DFT results

Crystal	Space group	Theory	Luminous transmittance of a 10 nm thick film [%]
LaZn2AsN	Cmcm	r²SCAN	43